We ran r2SCAN on Th3Ni4Si4 [#71] and found that its absorption of a small sphere in water (400 to 700 nm) is 14 μm²/μm³ and its absorption of a small sphere in water (700 to 1350 nm) is 6.4 μm²/μm³.